the gas-phase ion-pair formation e⁻ + SiCl2(NMe2) → SiCl2⁻ + NMe2⁺ + e⁻ was studied in r2SCAN-D4//ωB97X-D3(BJ) (remark: not checked against measurements; a ground state's spin is unsure; the ion is taken intact, though it has a lower isomer), where its thermochemical threshold energy at 0 K equals 9.60 eV.
dissociative electron attachment to gas-phase Al(SiCl<sub>3</sub>)Cl<sub>2</sub> yielding Al(SiCl<sub>3</sub>)Cl⁻ + Cl was studied in PBE0-D3(BJ)//ωB97X-D3(BJ) (remark: not checked against measurements), where its thermochemical threshold energy at 0 K equals 2.22 eV.
Within PBE0-D3(BJ)//ωB97X-D3(BJ), the gas-phase dissociative ionization e⁻ + CFCl2 → CCl2⁺ + F + 2 e⁻ (remark: not checked against measurements) is found to have a thermochemical threshold energy at 0 K of 13.31 eV.
the process e⁻ + In(NH<sub>2</sub>)<sub>3</sub> → In(NH<sub>2</sub>)<sub>2</sub> + NH<sub>2</sub>⁻ (dissociative attachment, gas phase) was studied in ωB97M-V//ωB97X-D3(BJ) (remark: not checked against measurements), where its thermochemical threshold energy at 0 K equals 2.40 eV.
the gas-phase reaction e + VO<sub>2</sub>Cl → VO<sub>2</sub> + Cl⁺ + 2e was studied in B2GP-PLYP-D3(BJ)//ωB97X-D3(BJ) (remark: not checked against measurements), where its thermochemical threshold energy at 0 K equals 17.70 eV.
Within B2GP-PLYP-D3(BJ)//ωB97X-D3(BJ), the gas-phase dissociative electron attachment e⁻ + MoCl3(NMe2) → MoCl3⁻ + NMe2 (remark: not checked against measurements) is found to have a thermochemical threshold energy at 0 K of 0.68 eV.
Within r2SCAN-D4//ωB97X-D3(BJ), the gas-phase dissociative ionization e⁻ + Zr(NMe2)2(OH) → Zr(NMe2)2⁺ + OH + 2 e⁻ (remark: not checked against measurements) is found to have a thermochemical threshold energy at 0 K of 10.94 eV.
the gas-phase dissociative electron attachment e⁻ + WOF4(NHMe2) → WF4(NHMe2) + O⁻ was studied in B2GP-PLYP-D3(BJ)//ωB97X-D3(BJ) (remark: not checked against measurements), where its thermochemical threshold energy at 0 K equals 6.10 eV.